tetragonal ZnSnBi2 [I-42d] / PBEsol / ΔEf 0.11 eV atom⁻¹
trigonal InGa4AlN6 [P3], -1.5% uniaxial strain along [0001] / HSE06 / threshold energy for strong absorption (10 per micrometer) 4.199 eV / R at 589 nm 15.24 % / RI at 589 nm 2.281 / optical extinction coefficient at a wavelength of 589 nm 0.000 / RI at 193 nm 2.756 / optical extinction coefficient at a wavelength of 193 nm 0.783
tetragonal HfNbCoSi2 [I-4m2] / MACE-MPA-0 (machine-learned potential) / cell volume per atom 15.6 Å^3/atom
tetragonal ScCrIr6 [P4/mmm] / LDA / cell volume per atom 13.8 Å^3/atom
Sn2SeTe, sheet, -1.2% biaxial strain in its plane / r2SCAN-L / strain energy 2.366 meV atom⁻¹ / avg. in-plane σ2D (tension > 0) -1.339 N/m
Ag4TeS5 [I4/m], at 5 GPa / r2SCAN / cell volume per atom 18.3 Å^3/atom
rhombohedral MgTi3Ir4 [R-3m] / AM05 / density of states within about 0.2 eV of the Fermi energy 1.188 states/eV per atom
MoP2 [P6/mmm] / WC / cell volume per atom 13.7 Å^3/atom
Al4As3Sb [R3m] / r2SCAN / cell volume per atom 24.5 Å^3/atom
Ni2AuTe6 [P-31m] / OFR2 / density of states within about 0.2 eV of the Fermi energy 0.537 states/eV per atom
monoclinic Pb3Sn2ZnS6 [C2/m] / r2SCAN / theoretical band gap Eg 0.55 eV
tetragonal ordered Zr0.8Ti0.2Mg [P4/mmm] / SevenNet-0 (machine-learned potential) / cell volume per atom 21.5 Å^3/atom